ordered GaAs₀.₇₅P₀.₂₅ in Cm, No. 8, neutral phosphorus-on-arsenic antisite defect (PAs) (site 3 of 3), 32-atom cell, from the pure elements by r2SCAN+D3(BJ) (remark: doubtful: it includes the strain energy of another functional's geometry) -> formation enthalpy -0.10 eV
WC (tungsten carbide) in R3m, No. 160, neutral interstitial carbon (Cᵢ), 28-atom cell, C-rich by rev-vdW-DF2 -> formation enthalpy 4.51 eV
GeSb2SeTe3, neutral Se vacancy in a sheet, 28-atom cell, from the pure elements by DFT (PBE) (remark: doubtful: it includes the strain energy of another functional's geometry) -> formation enthalpy 1.48 eV
ordered Sn₀.₅Si₀.₅O₂ in Cmmm, No. 65, neutral oxygen monovacancy (VO) (3-fold site), under +0.8% of biaxial strain in the (001) plane ({001} on the underlying tetragonal axes), 24-atom cell, from the pure elements by rSCAN (remark: doubtful: it includes the strain energy of another functional's geometry) -> formation enthalpy 4.26 eV
MoN (molybdenum mononitride) in P3m1, No. 156, neutral molybdenum monovacancy (VMo), 36-atom cell, Mo-rich by DFT-LDA (remark: doubtful: it includes the strain energy of another functional's geometry) -> formation enthalpy -0.27 eV
CuPt-type In₀.₅Al₀.₅P, neutral phosphorus monovacancy (VP) (next to 3 Al and 1 In), 28-atom cell, from the pure elements by DFT (PBEsol) -> formation enthalpy 3.71 eV
InMg₅ in P-62m, No. 189, neutral interstitial indium (Inᵢ), 36-atom cell, Mg-rich by DFT (PBE) (remark: doubtful: it includes the strain energy of another functional's geometry) -> formation enthalpy 2.78 eV
ordered NaZnAs₀.₅Sb₀.₅ in P4mm, No. 99, neutral zinc-on-sodium antisite defect (ZnNa) (9-fold site), 24-atom cell, from the pure elements by DFT (PBEsol) -> formation enthalpy 1.92 eV